Relaxed structures from a DFT study of an O vacancy near the interface of Al2O3 on GaN(0001)

They can include metastable forms and reference structures, such as a clean host or a free molecule. Learned potentials proposed many of the starting structures, and made any amorphous part.

A reaction's end (Al52Ga75H6N75O78, charge +2), relaxed in r2SCAN:
286
Lattice="11.4785 0 0 -0.4415 11.47 0 -0.3313 -0.3754 23.6772" pbc="T T T"
N 7.87 5.488 0.044
N 0.783 10.052 0.027
N 8.746 2.445 0.14
N 2.538 3.981 0.053
N 4.743 6.25 0.14
N 6.954 8.547 0.143
N 6.539 0.169 0.232
N 0.336 1.67 0.196
N 10.956 4.766 0.178
N 3.901 9.36 0.17
N 1.686 7.042 0.25
N 10.039 7.817 0.306
N 9.151 10.865 0.279
Ga 5.167 1.474 0.685
Ga 2.154 2.182 0.71
Ga 7.369 3.732 0.696
Ga 2.537 10.609 0.741
Ga 10.48 2.984 0.802
Ga 4.312 4.466 0.752
Ga 1.241 5.225 0.81
Ga 9.576 5.994 0.835
Ga 6.551 6.745 0.763
Ga 3.484 7.565 0.809
Ga 0.341 8.332 0.844
Ga 5.665 9.823 0.821
Ga 10.962 11.316 0.79
Ga 8.303 0.715 0.861
Ga 8.674 9.069 0.894
N 5.191 1.446 2.664
N 2.119 2.202 2.674
N 10.509 2.966 2.742
N 7.399 3.73 2.682
N 4.313 4.49 2.708
N 1.242 5.258 2.746
N 6.532 6.786 2.724
N 3.444 7.563 2.745
N 2.544 10.622 2.701
N 10.959 11.369 2.734
N 8.293 0.689 2.784
N 9.616 6.012 2.772
N 0.361 8.324 2.772
N 8.725 9.088 2.812
N 5.65 9.857 2.757
Ga 3.439 0.935 3.341
Ga 5.644 3.218 3.337
Ga 6.512 0.184 3.366
Ga 0.362 1.69 3.361
Ga 8.73 2.483 3.376
Ga 2.559 3.974 3.366
Ga 10.954 4.748 3.39
Ga 7.84 5.502 3.366
Ga 4.767 6.275 3.356
Ga 1.684 7.042 3.393
Ga 10.064 7.805 3.393
Ga 6.956 8.569 3.402
Ga 3.873 9.357 3.367
Ga 0.801 10.109 3.398
Ga 9.186 10.881 3.397
N 6.523 0.191 5.317
N 3.437 0.944 5.304
N 0.362 1.699 5.319
N 8.746 2.479 5.332
N 5.651 3.234 5.3
N 2.553 3.99 5.325
N 10.956 4.757 5.343
N 7.854 5.526 5.317
N 4.766 6.298 5.312
N 1.677 7.048 5.341
N 10.075 7.817 5.339
N 6.972 8.597 5.346
N 3.875 9.363 5.321
N 0.797 10.112 5.343
N 9.195 10.889 5.345
Ga 5.198 1.458 5.947
Ga 4.326 4.511 5.928
Ga 6.536 6.807 5.944
Ga -0.075 -0.079 5.98
Ga 8.295 0.687 5.95
Ga 2.118 2.209 5.969
Ga 10.52 2.971 5.965
Ga 7.414 3.748 5.95
Ga 1.237 5.27 5.983
Ga 9.622 6.035 5.952
Ga 3.441 7.576 5.951
Ga 0.358 8.328 5.98
Ga 8.756 9.098 5.962
Ga 5.641 9.879 5.952
Ga 2.557 10.636 5.968
N -0.055 -0.079 7.939
N 8.3 0.683 7.907
N 5.193 1.474 7.907
N 2.116 2.22 7.94
N 10.532 2.969 7.932
N 7.425 3.76 7.91
N 4.329 4.531 7.882
N 9.623 6.045 7.903
N 6.549 6.836 7.893
N 3.438 7.591 7.908
N 0.366 8.329 7.937
N 8.782 9.104 7.914
N 5.642 9.903 7.907
N 2.552 10.649 7.925
N 1.232 5.279 7.961
Ga 6.527 0.218 8.549
Ga 8.752 2.463 8.51
Ga 5.647 3.258 8.502
Ga 2.583 4.004 8.533
Ga 7.863 5.56 8.529
Ga 4.781 6.323 8.487
Ga 6.994 8.64 8.494
Ga 3.879 9.381 8.536
Ga 9.209 10.896 8.543
Ga 3.442 0.949 8.566
Ga 0.363 1.688 8.596
Ga 10.914 4.772 8.554
Ga 1.689 7.074 8.576
Ga 10.087 7.808 8.572
Ga 0.808 10.098 8.595
N 4.799 6.35 10.422
N 7.012 8.704 10.428
N 6.501 0.277 10.524
N 8.755 2.469 10.458
N 5.652 3.291 10.465
N 2.615 4.011 10.514
N 10.875 4.779 10.529
N 7.84 5.577 10.497
N 10.101 7.787 10.534
N 3.872 9.403 10.488
N 9.236 10.918 10.486
N 3.429 0.964 10.551
N 0.364 1.671 10.612
N 1.709 7.05 10.574
N 0.828 10.051 10.564
Ga 7.445 3.766 10.972
Ga 1.216 5.241 11.001
Ga 6.54 6.91 11.04
Ga 5.167 1.552 11.127
Ga 2.129 2.247 11.141
Ga 10.488 2.968 11.082
Ga 4.383 4.603 11.067
Ga 3.498 7.614 11.087
Ga 8.802 9.145 11.053
Ga 5.654 9.937 11.057
Ga -0.059 -0.171 11.245
Ga 8.315 0.685 11.158
Ga 2.556 10.64 11.189
Ga 9.552 6.068 11.266
Ga 0.364 8.276 11.265
H 8.383 0.614 12.688
O 7.43 3.483 12.843
O 1.018 4.978 12.824
O 6.617 7.434 12.799
O 3.88 7.549 12.895
O 9.113 9.042 12.885
O 5.369 9.989 12.888
O 4.8 2.148 13
O 10.441 3.012 13.04
O 4.789 4.815 12.968
O -0.237 10.766 13.041
O 1.964 2.424 13.065
O 9.017 6.217 13.127
O 2.586 10.947 13.087
O 0.302 7.929 13.193
Al 5.821 3.505 13.621
Al 8.159 7.782 13.629
Al 0.601 3.448 13.707
Al 8.828 3.013 13.844
Al 5.351 8.363 13.804
Al 4.058 6.136 13.927
Al 0.88 6.391 13.911
Al 4.159 10.74 13.943
Al 3.376 2.196 14.133
Al 10.576 9.29 14.06
Al 1.507 -0.132 14.23
O 8.488 1.465 14.676
O 2.476 5.956 14.683
O -0.353 5.542 14.839
O 6.979 8.674 14.836
O 0.227 1.106 14.867
Al 9.359 5.88 14.897
O 5.342 0.52 14.975
O 5.192 6.866 15
O 4.226 9.338 14.984
O 9.606 7.766 15.107
Al 9.988 0.611 15.193
O 2.884 0.844 15.208
O 6.501 3.143 15.243
O 3.823 3.579 15.242
O 9.057 4.09 15.193
O 9.374 10.355 15.152
O 0.606 9.94 15.297
Al 6.878 1.227 15.533
O 1.08 3.514 15.475
O 7.602 5.992 15.746
Al 7.924 9.723 15.942
Al 2.439 4.738 16.008
Al 6.521 7.369 16.133
Al 7.534 4.277 16.335
Al 4.274 0.715 16.52
Al 0.471 1.833 16.535
Al -0.264 4.774 16.474
O 7.131 11.181 16.49
Al 3.901 8.979 16.652
O 10.173 1.362 16.752
H 2.538 8.17 16.846
Al 4.662 3.535 16.9
O 1.156 5.712 16.895
O 9.884 5.917 17.013
Al 9.599 7.706 17.011
Al 0.542 10.11 17.046
O 6.041 1.539 17.141
O 7.939 8.353 17.089
O 5.292 8.014 17.323
O 3.862 10.644 17.414
O 1.157 0.456 17.522
O 3.706 2.122 17.499
O 6.082 4.434 17.482
O 3.41 4.738 17.503
O 10.641 9.067 17.508
O -0.107 3.326 17.582
H 1.361 6.182 17.721
O 8.63 3.841 17.754
Al 7.069 0.46 18.045
Al 9.615 2.416 18.035
O 1.535 9.786 18.555
Al 9.106 5.383 18.691
O 8.453 1.212 18.763
Al 5.06 7.648 19.032
O 9.68 7.258 19.059
O 5.794 10.864 19.193
Al 1.46 -0.131 19.314
Al 3.49 2.312 19.271
Al 5.97 4.677 19.282
Al 2.978 5.186 19.283
O 1.646 6.54 19.323
Al 10.141 9.199 19.276
Al 3.97 10.587 19.297
O 2.092 3.483 19.401
O 10.721 4.942 19.441
O 4.661 5.982 19.402
O 3.706 8.744 19.372
O 8.578 10.144 19.369
O 10.632 2.051 19.521
Al 0.257 3.438 19.476
O -0.69 10.906 19.51
O 3.203 0.556 19.554
Al 1.916 8.357 19.613
Al 9.785 0.43 19.709
O 4.93 3.261 19.715
O 7.615 5.216 19.734
Al -0.225 6.623 19.878
O 6.459 8.134 19.918
Al 6.988 9.763 19.872
O 0.112 8.413 20.119
O 1.56 -0.332 21.213
O 3.061 5.073 21.228
O 0.505 3.615 21.348
O 3.918 10.591 21.26
O 9.284 0.606 21.438
O 6.75 2.044 21.373
O 3.426 2.239 21.442
O 2.039 8.565 21.447
O 5.835 4.777 21.513
Al 5.308 2.936 21.641
O 8.972 3.827 21.606
O 10.745 6.27 21.592
O 7.157 9.79 21.642
Al 3.136 0.404 21.725
Al 7.634 5.133 21.682
O 7.992 6.928 21.729
O 4.816 7.623 21.724
O 9.959 9.214 21.681
Al 2.227 3.613 21.846
Al 0.469 9.52 21.772
Al 8.357 2.109 21.939
Al 6.606 8.075 21.878
Al 10.591 4.49 22.003
Al 4.467 5.88 21.952
Al 3.647 8.973 21.994
Al 8.715 10.449 22.144
Al 9.596 7.498 22.168
H 6.258 -0.232 22.889
H -0.025 1.278 22.852
H 1.349 6.701 22.908
N 5.263 2.862 23.648
N 3.097 0.506 23.656

A reaction's end (Al52Ga75H6N75O78, charge +2), relaxed in r2SCAN:
286
Lattice="11.4785 0 0 -0.4415 11.47 0 -0.3313 -0.3754 23.6772" pbc="T T T"
N 7.867 5.503 0.039
N 0.777 10.071 0.027
N 2.522 3.969 0.134
N 6.531 0.189 0.244
N 0.329 1.678 0.212
N 8.746 2.467 0.15
N 10.965 4.779 0.171
N 4.77 6.288 0.204
N 6.948 8.566 0.151
N 3.901 9.38 0.195
N 1.692 7.053 0.269
N 10.038 7.832 0.295
N 9.138 10.882 0.278
Ga 5.16 1.501 0.686
Ga 2.141 2.184 0.749
Ga 7.357 3.749 0.692
Ga 10.48 3.002 0.809
Ga 4.305 4.492 0.768
Ga 1.239 5.238 0.837
Ga 9.578 6.003 0.823
Ga 6.563 6.762 0.786
Ga 3.485 7.578 0.836
Ga 0.34 8.339 0.837
Ga 5.667 9.841 0.841
Ga 2.53 10.625 0.754
Ga 10.948 11.326 0.795
Ga 8.297 0.736 0.867
Ga 8.674 9.082 0.891
N 5.181 1.451 2.672
N 2.107 2.196 2.706
N 7.391 3.736 2.686
N 4.306 4.496 2.731
N 6.535 6.793 2.747
N 2.535 10.624 2.713
N 10.948 11.369 2.741
N 8.286 0.694 2.79
N 10.503 2.971 2.751
N 1.23 5.264 2.772
N 9.611 6.015 2.768
N 3.437 7.569 2.771
N 0.353 8.327 2.772
N 8.72 9.09 2.813
N 5.645 9.86 2.774
Ga 5.637 3.223 3.345
Ga 6.504 0.19 3.373
Ga 3.432 0.935 3.355
Ga 0.348 1.689 3.375
Ga 8.721 2.488 3.379
Ga 2.55 3.976 3.377
Ga 10.943 4.752 3.402
Ga 7.839 5.504 3.374
Ga 4.765 6.28 3.368
Ga 1.675 7.047 3.406
Ga 10.058 7.805 3.395
Ga 6.955 8.572 3.416
Ga 3.867 9.36 3.381
Ga 0.79 10.108 3.403
Ga 9.175 10.882 3.402
N 6.514 0.181 5.325
N 3.426 0.933 5.318
N 0.344 1.688 5.333
N 8.733 2.471 5.337
N 5.641 3.227 5.309
N 2.54 3.983 5.338
N 7.847 5.518 5.328
N 4.758 6.293 5.328
N 10.064 7.807 5.347
N 3.867 9.353 5.334
N 10.941 4.75 5.356
N 1.665 7.042 5.355
N 6.965 8.588 5.36
N 0.784 10.099 5.35
N 9.181 10.878 5.352
Ga 5.189 1.449 5.949
Ga 4.314 4.503 5.933
Ga 11.389 -0.093 5.985
Ga 8.285 0.679 5.957
Ga 2.103 2.2 5.971
Ga 10.502 2.963 5.975
Ga 7.404 3.741 5.957
Ga 1.223 5.262 5.99
Ga 9.609 6.027 5.968
Ga 6.529 6.796 5.957
Ga 3.429 7.566 5.963
Ga 0.345 8.315 5.992
Ga 8.746 9.086 5.974
Ga 5.633 9.869 5.961
Ga 2.544 10.622 5.971
N -0.073 -0.108 7.944
N 8.289 0.666 7.916
N 5.183 1.453 7.907
N 2.095 2.2 7.944
N 10.506 2.953 7.943
N 7.409 3.745 7.918
N 4.31 4.516 7.889
N 9.607 6.027 7.922
N 6.54 6.814 7.91
N 3.42 7.571 7.925
N 8.768 9.081 7.929
N 5.632 9.88 7.917
N 2.537 10.62 7.926
N 1.212 5.26 7.969
N 0.353 8.301 7.954
Ga 6.515 0.195 8.549
Ga 3.428 0.923 8.544
Ga 8.725 2.447 8.529
Ga 5.632 3.241 8.496
Ga 2.562 3.988 8.53
Ga 4.769 6.306 8.494
Ga 6.981 8.617 8.512
Ga 3.868 9.359 8.541
Ga 0.334 1.664 8.585
Ga 10.899 4.752 8.567
Ga 7.849 5.535 8.555
Ga 1.673 7.044 8.6
Ga 10.073 7.787 8.593
Ga 0.794 10.071 8.598
Ga 9.19 10.872 8.553
N 5.623 3.265 10.449
N 4.787 6.33 10.431
N 6.489 0.243 10.522
N 3.414 0.922 10.517
N 8.712 2.446 10.481
N 2.589 3.979 10.514
N 10.856 4.745 10.542
N 7.827 5.542 10.533
N 6.994 8.672 10.453
N 3.865 9.375 10.499
N 9.211 10.882 10.499
N 0.322 1.633 10.594
N 1.698 6.998 10.614
N 10.087 7.757 10.558
N 0.816 10.01 10.569
Ga 7.393 3.736 11.022
Ga 4.359 4.575 11.046
Ga 5.153 1.52 11.095
Ga 2.102 2.196 11.07
Ga 10.451 2.935 11.087
Ga 1.189 5.182 11.051
Ga 6.529 6.877 11.061
Ga 3.488 7.588 11.098
Ga 8.784 9.109 11.081
Ga 5.641 9.914 11.068
Ga 8.293 0.656 11.172
Ga 2.543 10.612 11.173
Ga -0.521 11.257 11.228
Ga 9.547 6.032 11.291
Ga 0.354 8.235 11.294
H 8.357 0.561 12.704
O 6.641 7.384 12.832
O 4.792 2.029 12.944
O 7.304 3.443 12.89
O 0.937 4.834 12.877
O 4.756 4.814 12.927
O 3.906 7.568 12.91
O 9.093 8.99 12.913
O 5.379 9.985 12.923
O 1.922 2.263 12.974
O 10.368 2.947 13.041
O -0.261 10.678 13.023
O 2.583 10.911 13.08
O 9.097 6.176 13.179
O 0.31 7.842 13.216
Al 0.571 3.224 13.71
Al 5.653 3.466 13.693
Al 8.178 7.712 13.681
Al 8.746 3.019 13.84
Al 5.385 8.345 13.808
Al 4.081 6.134 13.91
Al 0.886 6.283 13.915
Al 4.155 10.743 13.941
Al 3.336 2.061 14.018
Al 10.54 9.236 14.086
Al 1.441 -0.183 14.186
O 8.404 1.474 14.696
O 2.506 5.898 14.66
O 0.158 1.121 14.766
O 6.963 8.67 14.863
O 3.942 3.407 15.016
O -0.242 5.566 15.045
Al 9.451 5.852 14.961
O 5.194 6.864 15.019
O 4.197 9.346 15.023
O 5.256 0.542 15.07
O 9.625 7.776 15.138
Al 9.931 0.636 15.168
O 2.769 0.769 15.153
O 9.024 4.091 15.172
O 9.326 10.377 15.163
O 6.426 3.222 15.313
O 0.552 9.926 15.315
O 1.248 3.319 15.396
Al 6.841 1.233 15.596
O 7.675 6.034 15.753
Al 2.553 4.539 15.88
Al 7.888 9.745 15.969
Al 6.541 7.341 16.154
H 2.737 7.757 16.326
Al 7.613 4.318 16.374
Al 4.009 0.688 16.459
Al 0.475 1.893 16.452
O 7.042 11.173 16.538
O 10.185 1.388 16.714
Al -0.085 4.98 16.735
Al 4.181 9.164 16.716
Al 5.001 3.383 16.763
H 2.45 8.151 16.911
O 1.517 5.462 17.123
O 9.933 5.986 17.082
Al 9.565 7.743 17.052
O 7.906 8.372 17.114
Al 0.398 10.2 17.05
O 6.23 1.754 17.202
O 3.729 4.629 17.186
O 3.798 2.117 17.429
O 5.303 8.007 17.355
O 3.859 10.714 17.435
O 1.172 0.512 17.461
O -0.09 3.355 17.528
O 6.213 4.503 17.513
O 10.557 9.123 17.533
O 8.713 3.894 17.783
Al 9.69 2.461 18.016
Al 7.107 0.564 18.099
O 1.51 9.785 18.45
Al 2.717 5.321 18.551
O 8.53 1.26 18.775
Al 9.109 5.41 18.759
O 9.684 7.304 19.119
Al 5.002 7.632 19.097
Al 3.513 2.418 19.199
O 2.141 3.617 19.216
O 5.802 10.931 19.2
Al 1.482 -0.097 19.277
Al 5.896 4.731 19.273
O 4.489 5.974 19.255
O 1.634 6.665 19.346
O 3.686 8.823 19.27
Al 10.118 9.227 19.328
O 10.781 4.985 19.41
O 8.574 10.19 19.41
Al 3.991 10.678 19.358
O 3.2 0.623 19.503
O 10.722 2.079 19.496
Al 0.331 3.483 19.463
O -0.671 10.941 19.451
Al 1.901 8.417 19.639
Al 9.832 0.484 19.725
O 4.997 3.226 19.713
O 7.585 5.258 19.75
Al -0.164 6.671 19.878
O 6.428 8.164 19.912
Al 6.978 9.79 19.874
O 0.115 8.497 20.156
O 1.563 -0.296 21.178
O 0.545 3.627 21.326
O 3.908 10.64 21.259
O 9.307 0.646 21.447
O 6.754 2.085 21.41
O 3.388 2.282 21.436
O 2.059 8.647 21.45
O 5.801 4.844 21.488
O 2.993 5.139 21.501
Al 5.294 2.983 21.612
O 8.99 3.861 21.593
O 10.755 6.293 21.581
O 7.128 9.819 21.645
Al 3.111 0.466 21.739
Al 7.615 5.161 21.669
O 7.983 6.96 21.732
O 4.792 7.655 21.699
O 9.933 9.249 21.671
Al 0.472 9.561 21.774
Al 8.367 2.149 21.95
Al 2.239 3.67 21.933
Al 6.594 8.096 21.889
Al 10.622 4.508 21.99
Al 4.418 5.906 22.014
Al 3.65 9.017 22.032
Al 8.693 10.481 22.14
Al 9.596 7.517 22.152
H 6.255 -0.213 22.901
H -0.021 1.294 22.867
H 1.386 6.67 22.925
N 5.25 2.889 23.648
N 3.085 0.521 23.665

A reaction's end (Al52Ga75H6N75O78, charge +2), relaxed in HSE06:
286
Lattice="11.4785 0 0 -0.4415 11.47 0 -0.3313 -0.3754 23.6772" pbc="T T T"
N 7.87 5.489 0.048
N 0.783 10.052 0.03
N 8.747 2.445 0.146
N 2.538 3.981 0.051
N 4.742 6.252 0.143
N 6.953 8.548 0.147
N 6.539 0.168 0.237
N 0.337 1.67 0.203
N 10.957 4.766 0.179
N 3.9 9.36 0.167
N 1.685 7.043 0.255
N 10.04 7.817 0.306
N 9.152 10.866 0.277
Ga 5.167 1.474 0.686
Ga 2.154 2.183 0.711
Ga 7.369 3.733 0.696
Ga 2.537 10.61 0.74
Ga 10.481 2.985 0.805
Ga 4.31 4.467 0.751
Ga 1.242 5.226 0.81
Ga 9.577 5.994 0.834
Ga 6.551 6.745 0.764
Ga 3.483 7.566 0.81
Ga 0.341 8.333 0.845
Ga 5.663 9.823 0.822
Ga 10.962 11.316 0.792
Ga 8.303 0.713 0.863
Ga 8.675 9.07 0.892
N 5.19 1.447 2.666
N 2.12 2.202 2.675
N 10.509 2.967 2.745
N 7.399 3.73 2.684
N 4.312 4.491 2.708
N 1.242 5.258 2.747
N 6.532 6.786 2.725
N 3.444 7.564 2.747
N 2.544 10.623 2.701
N 10.959 11.369 2.735
N 8.293 0.689 2.785
N 9.616 6.013 2.771
N 0.36 8.325 2.773
N 8.724 9.089 2.81
N 5.648 9.856 2.758
Ga 3.438 0.935 3.341
Ga 5.643 3.219 3.337
Ga 6.511 0.184 3.366
Ga 0.362 1.69 3.361
Ga 8.73 2.483 3.376
Ga 2.558 3.975 3.367
Ga 10.953 4.749 3.39
Ga 7.841 5.503 3.365
Ga 4.766 6.276 3.355
Ga 1.683 7.043 3.393
Ga 10.063 7.806 3.392
Ga 6.956 8.569 3.401
Ga 3.873 9.357 3.368
Ga 0.801 10.11 3.398
Ga 9.186 10.881 3.397
N 6.523 0.191 5.316
N 3.436 0.944 5.305
N 0.362 1.699 5.319
N 8.746 2.48 5.333
N 5.65 3.234 5.299
N 2.553 3.991 5.326
N 10.956 4.758 5.343
N 7.854 5.527 5.317
N 4.765 6.298 5.312
N 1.676 7.049 5.341
N 10.074 7.818 5.338
N 6.972 8.598 5.345
N 3.874 9.363 5.322
N 0.797 10.113 5.343
N 9.195 10.89 5.345
Ga 8.295 0.688 5.949
Ga 5.197 1.458 5.946
Ga 7.413 3.749 5.948
Ga 4.325 4.511 5.927
Ga 6.535 6.807 5.943
Ga -0.075 -0.078 5.979
Ga 2.117 2.21 5.968
Ga 10.52 2.972 5.964
Ga 1.237 5.271 5.982
Ga 9.622 6.036 5.951
Ga 3.441 7.576 5.95
Ga 0.357 8.328 5.978
Ga 8.755 9.098 5.961
Ga 5.641 9.88 5.951
Ga 2.556 10.637 5.967
N -0.056 -0.078 7.938
N 8.3 0.684 7.907
N 5.192 1.474 7.907
N 2.116 2.221 7.94
N 10.532 2.971 7.93
N 7.423 3.762 7.908
N 4.327 4.532 7.882
N 9.623 6.046 7.902
N 6.548 6.837 7.891
N 3.438 7.592 7.907
N 0.366 8.33 7.936
N 8.781 9.105 7.913
N 5.641 9.904 7.905
N 2.551 10.65 7.924
N 1.231 5.279 7.96
Ga 6.525 0.218 8.546
Ga 8.752 2.466 8.505
Ga 5.646 3.259 8.499
Ga 2.582 4.005 8.532
Ga 7.862 5.562 8.527
Ga 4.781 6.324 8.486
Ga 6.993 8.641 8.492
Ga 3.878 9.381 8.534
Ga 9.209 10.896 8.541
Ga 3.44 0.95 8.564
Ga 0.362 1.689 8.595
Ga 10.914 4.773 8.552
Ga 1.688 7.074 8.574
Ga 10.086 7.809 8.569
Ga 0.807 10.099 8.594
N 4.8 6.349 10.421
N 7.011 8.706 10.426
N 6.498 0.278 10.521
N 3.426 0.966 10.549
N 8.756 2.475 10.45
N 5.651 3.291 10.462
N 2.614 4.012 10.514
N 10.874 4.78 10.527
N 7.838 5.577 10.495
N 10.1 7.788 10.531
N 3.87 9.403 10.485
N 9.237 10.919 10.485
N 0.363 1.673 10.611
N 1.71 7.05 10.572
N 0.828 10.05 10.563
Ga 7.443 3.767 10.969
Ga 1.214 5.242 11
Ga 6.54 6.913 11.037
Ga 8.314 0.692 11.143
Ga 5.165 1.554 11.122
Ga 2.127 2.249 11.142
Ga 10.487 2.97 11.082
Ga 4.383 4.602 11.067
Ga 3.5 7.613 11.084
Ga 8.801 9.145 11.05
Ga 5.651 9.938 11.056
Ga -0.057 -0.171 11.242
Ga 2.556 10.641 11.188
Ga 9.55 6.07 11.261
Ga 0.363 8.274 11.261
H 8.381 0.64 12.681
O 7.427 3.479 12.839
O 1.01 4.979 12.823
O 6.623 7.439 12.795
O 3.886 7.543 12.89
O 9.119 9.038 12.882
O 5.36 9.986 12.885
O 4.796 2.147 12.999
O 10.44 3.013 13.04
O 4.788 4.81 12.971
O -0.229 10.767 13.04
O 1.965 2.43 13.067
O 9.018 6.22 13.127
O 2.588 10.947 13.086
O 0.304 7.925 13.19
Al 5.821 3.498 13.62
Al 8.164 7.781 13.627
Al 0.598 3.451 13.707
Al 8.823 3.011 13.843
Al 5.353 8.362 13.801
Al 4.062 6.136 13.926
Al 0.875 6.387 13.911
Al 4.157 10.737 13.945
Al 3.376 2.192 14.135
Al 10.581 9.293 14.054
Al 1.511 -0.137 14.234
O 8.494 1.461 14.671
O 2.477 5.953 14.677
O -0.357 5.539 14.841
O 6.985 8.671 14.831
O 0.233 1.101 14.871
Al 9.354 5.879 14.9
O 5.35 0.516 14.969
O 5.196 6.87 14.995
O 4.232 9.337 14.985
O 9.602 7.764 15.109
O 9.383 10.356 15.144
Al 9.992 0.61 15.192
O 2.897 0.839 15.209
O 6.505 3.135 15.239
O 3.818 3.578 15.248
O 9.047 4.092 15.187
O 0.607 9.937 15.297
Al 6.885 1.219 15.528
O 1.074 3.515 15.474
O 7.599 5.99 15.758
Al 7.939 9.714 15.929
Al 2.433 4.737 16.003
Al 6.525 7.374 16.128
Al 7.532 4.273 16.334
Al 4.299 0.716 16.523
Al 0.469 1.829 16.536
Al -0.263 4.773 16.475
O 7.15 11.172 16.477
O 10.176 1.372 16.744
Al 3.909 8.981 16.653
H 2.546 8.177 16.848
Al 4.649 3.542 16.903
O 1.155 5.715 16.89
O 9.883 5.913 17.012
Al 9.596 7.702 17.012
Al 0.535 10.111 17.045
O 6.052 1.511 17.133
O 7.941 8.354 17.084
O 5.296 8.01 17.324
O 3.872 10.645 17.416
O 1.151 0.451 17.523
O 3.726 2.12 17.508
O 6.078 4.416 17.485
O 3.399 4.736 17.504
O 10.635 9.068 17.507
O -0.1 3.326 17.584
H 1.363 6.171 17.721
O 8.632 3.838 17.752
Al 7.083 0.437 18.033
Al 9.617 2.414 18.034
O 1.531 9.78 18.55
Al 9.107 5.376 18.689
O 8.462 1.198 18.751
Al 5.058 7.649 19.033
O 9.684 7.255 19.051
O 5.803 10.856 19.19
Al 1.463 -0.14 19.312
Al 3.494 2.311 19.279
Al 5.969 4.675 19.283
Al 2.979 5.183 19.288
O 1.644 6.539 19.321
Al 10.147 9.2 19.273
Al 3.974 10.585 19.295
O 2.094 3.48 19.411
O 10.72 4.941 19.441
O 4.662 5.98 19.397
O 3.704 8.744 19.372
O 8.584 10.139 19.388
O 10.628 2.055 19.519
Al 0.256 3.439 19.478
O -0.689 10.908 19.512
O 3.203 0.553 19.552
Al 1.913 8.356 19.611
Al 9.786 0.43 19.712
O 4.927 3.267 19.727
O 7.616 5.21 19.733
Al -0.228 6.622 19.875
O 6.451 8.136 19.926
Al 6.991 9.759 19.88
O 0.111 8.411 20.118
O 3.067 5.071 21.229
O 1.121 11.133 21.21
O 0.505 3.621 21.348
O 3.916 10.589 21.257
O 9.28 0.607 21.439
O 6.754 2.06 21.381
O 3.425 2.235 21.442
O 2.036 8.564 21.443
O 5.837 4.782 21.517
Al 5.309 2.944 21.648
O 8.973 3.829 21.615
O 10.74 6.27 21.589
O 7.16 9.785 21.647
Al 3.135 0.399 21.723
Al 7.634 5.132 21.686
O 7.991 6.927 21.732
O 4.813 7.622 21.728
O 9.966 9.212 21.688
Al 2.229 3.613 21.841
Al 0.47 9.52 21.772
Al 8.357 2.112 21.948
Al 6.604 8.073 21.883
Al 10.591 4.493 22.005
Al 4.469 5.88 21.957
Al 3.642 8.972 21.989
Al 8.719 10.447 22.14
Al 9.595 7.497 22.168
H 6.26 -0.235 22.897
H -0.026 1.279 22.861
H 1.348 6.703 22.915
N 3.097 0.506 23.656
N 5.262 2.863 23.653
